Calculated properties

Cs₂RbTcO₄ in I-42m / SG4 (remark: doubtful: the cell and its end members may not have kept one structure) / alloy formation enthalpy from the I-42m parent compounds Cs₃TcO₄ and Rb₃TcO₄: 10.85 meV atom⁻¹